Calculated properties

formula  space group  theory  D(EF) [per eV per atom]
Au₃Pt₂Sr₈  Cmmm  r²SCAN  0.61
As₄NiPd₃Ti₃  Pm  r²SCAN  0.17
AlO₆PbTe  P3̄1c  r²SCAN  0.24
SmPdIn  P-62m  r²SCAN  0.88